Calculated properties

HISS predicts that the Hf_Al defect in wurtzite aluminium nitride (net spin moment: 0 μB for charge +1, 1 μB for charge 0) (remark: such values missed their lab check) has a luminescence band width at 0 K for capture of a hole by the defect with charge 0 of 0.60 eV.
r²SCAN predicts that a B_C-V_Si pair in 4H-carborundum [P63mc] (hexagonal Si site plus cubic (k) C site, M(q = +3) = 0 μ_B, M(q = +2) = 1 μ_B) (remark: it has rearranged away from the named sites; the spin is unsure; may be a broken-symmetry spin state; one charge is never the lowest (negative U); such values missed their lab check) has a spectral width of the emission at T = 0 K (e⁻ capture, initial q = +3) of 0.34 eV.
HISS predicts that a N_i-O_i pair in diamond cubic elemental silicon (net spin moment: 1 μB for charge 0, 0 μB for charge -1) (remark: one charge is never the lowest (negative U); such values missed their lab check) has a luminescence band width at 0 K for capture of a hole by the defect with charge -1 of 0.17 eV.
r²SCAN predicts that the C_i defect in cubic diamond (carbon) (net spin moment: 0 μB for charge 0, 1 μB for charge -1) (remark: the spin is unsure; may be a broken-symmetry spin state; such values missed their lab check) has a spectral width of the emission at T = 0 K (e⁻ capture, initial q = 0) of 0.17 eV and a luminescence band width at 0 K for capture of a hole by the defect with charge -1 of 0.18 eV.
r²SCAN predicts that a Si_Hf-V_O pair in monoclinic hafnium(IV) oxide (at the O site with 3 Hf neighbors (average distance 2.08 Å), spin moment 0 μB in the -2 charge state and 1 μB in the -3 charge state, with the -2 charge state in a metastable structure) (remark: it has rearranged away from the named sites; one charge is never the lowest (negative U); the host also self-traps holes; such values missed their lab check) has a luminescence band width at 0 K for capture of a hole by the defect with charge -3 of 0.41 eV.
HSE06 predicts that a Mn_Ga-H_i pair in wurtzite gallium mononitride [P63mc] (net spin moment: 4 μB for charge +1, 5 μB for charge 0) (remark: such values missed their lab check) has a spectral width of the emission at T = 0 K (e⁻ capture, initial q = +1) of 0.47 eV.
HISS predicts that a Ti_Ga-H_i pair in beta-gallium sesquioxide (at the Ga site with 6 O neighbors (average distance 2.00 Å), spin moment 0 μB in the +2 charge state and 1 μB in the +1 charge state, with the +1 charge state in a metastable structure) (remark: the pair isn't bound at some charges; the host also self-traps holes; such values missed their lab check) has a luminescence band width at 0 K for capture of a hole by the defect with charge +1 of 0.61 eV.
HISS gives N on O's site in hexagonal La2O3 [P-3m1] (net spin 0 μB at charge +1 and 1 μB at charge 0, in a metastable form at charge 0) (remark: one charge is never the lowest (negative U); the host also self-traps holes; such values missed their lab check) a luminescence band width at 0 K for capture of a hole by the defect with charge 0 of 0.44 eV.
HSE06 gives Ta on Hf's site in HfZrO4 [Pc] (net spin 0 μB at charge +1 and 1 μB at charge 0) (remark: the host also self-traps holes; such values missed their lab check) a luminescence band width at 0 K for capture of a hole by the defect with charge 0 of 0.55 eV.
HISS predicts that the N_O defect in MgO (magnesium monoxide) [Fm-3m] (net spin moment: 2 μB for charge +1, 1 μB for charge 0) (remark: such values missed their lab check) has a spectral width of the emission at T = 0 K (e⁻ capture, initial q = +1) of 0.72 eV.